Y2Se2Te (Immm), (010) surface, 8.4 Å film; r²SCAN; E_vac − E_VBM 5.49 eV
In₂Ga₂Se₃Te, freestanding sheet; WC (remark: doubtful); E_vac − E_VBM 5.89 eV
lead ruthenium bismuth oxide Pb₂RuBiO₆, (001)-oriented film, ≈8-Å-thick layer with the outermost Pb substituted by Sr, indices in the ordered crystal's lattice basis; HISS; E_vac − E_VBM 4.39 eV
layered perovskite K₂ZnF₄, (100) surface plane, d_slab = 10.2 Å; r²SCAN; E_vac − E_VBM 5.96 eV
MoSTe (Pmmn), freestanding sheet, 2L; r2SCAN+D3(BJ)-ATM; E_vac − E_VBM 5.17 eV
In₃GaSe₃S, freestanding sheet; HSE; E_vac − E_VBM 6.52 eV
mixed-valence perovskite CsAuBr₃, (100) surface plane, d_slab = 15.3 Å; r²SCAN; E_vac − E_VBM 6.41 eV
yttrium copper phosphide YCuP (I4₁md), (110) surface plane, d_slab = 5.5 Å; r2SCAN+SOC; E_vac − E_VBM 3.45 eV
Sr2YSbO6 (R-3), (11-20) surface, 11.7 Å film; r2SCAN+D3(BJ)-ATM; E_vac − E_VBM 5.93 eV
ThNCl (P4/nmm), (100) surface plane, d_slab = 12.1 Å; r2SCAN+D3(BJ)-ATM; E_vac − E_VBM 4.66 eV
rubidium strontium chloride RbSrCl₃ (Pnma), (001) surface plane, d_slab = 11.4 Å; HSE; E_vac − E_VBM 7.67 eV
ytterbium fluoride YbF₃, (010)-oriented film, approximately 10 Å thick, with Br on the outermost F sites; r²SCAN (remark: doubtful: the result may owe much to the strain of another method's geometry; 4f levels left out); E_vac − E_VBM 5.50 eV
beryllium phosphide BeP₂ (P4₁2₁2), (001) surface plane, d_slab = 17.0 Å; MGGAC; E_vac − E_VBM 5.90 eV
gallium aluminum nitride GaAl₄N₅ (Immm), (001) surface plane, d_slab = 7.2 Å; TASK; E_vac − E_VBM 4.33 eV
Cs2PtF4Cl2 (I4/mmm), (100) surface, 3.5 Å film; DFT-LDA; E_vac − E_VBM 6.50 eV
BiSbSeTe₂ (Cm), freestanding sheet, 1L nanosheet; DFT-LDA (remark: doubtful); E_vac − E_VBM 5.78 eV
RbNaZnS2 (C2/c), (001) surface, 10.6 Å film; r²SCAN; E_vac − E_VBM 4.62 eV
cesium rubidium iodide CsRb₄I₅ (R3̄m), (112̄0) surface plane, d_slab = 5.2 Å; HSE; E_vac − E_VBM 6.11 eV
hafnium selenide HfSe₃, freestanding sheet; r²SCAN; E_vac − E_VBM 5.59 eV
Mn₂CuAs₂O₈ (P1̄), (001) surface plane, d_slab = 12.3 Å; r2SCAN+rVV10; E_vac − E_VBM 5.84 eV
vanadium tungsten oxide V₆WO₁₂ (R3̄), (112̄0) surface plane, d_slab = 8.9 Å; HSE; E_vac − E_VBM 4.41 eV
Rb2HfCl6 (R-3), (0001) surface, 11.6 Å film; WC; E_vac − E_VBM 6.90 eV
lutetium zirconium oxide Lu₂ZrO₅, (001)-oriented film, ≈11-Å-thick layer with the outermost Lu substituted by Y, indices in the ordered crystal's lattice basis; r²SCAN; E_vac − E_VBM 4.41 eV
SnGeTe₂ (Pmc2₁), freestanding sheet, 2L; rVV10 (remark: doubtful: the cells may differ in a second way, such as a distortion that only some of them made, so their differences needn't come from the stated change); E_vac − E_VBM 4.20 eV